First-principles data

crystal  symmetry  system  method  result
As1 F5 Fr2 O1  I4mm  -  B3LYP  computed energy band gap 5.34 eV
Ag2 As2 Ba1  I4/mmm  -  LDA  electronic DOS in a window of about ±0.2 eV centered on the Fermi energy 0.407 states/eV per atom
Bi1 Cs2 I6 In1  R3  same cell size and shape as Rb2InBiI6  TASK  computed smallest direct gap 1.378 eV
I6 Na2 Pd1  R-3  -  PET-MAD-S 1.6+D3(BJ) (machine-learned potential)  K0 17 GPa